{"compound": "gold interstitial in amorphous WSi2", "system": "geometry-optimized from the largest cavities, site average", "method": "DFT (r2SCAN)", "remark": "not checked against measurements; a learned potential made the glass", "solution energy relative to bulk Au [eV]": 0.53}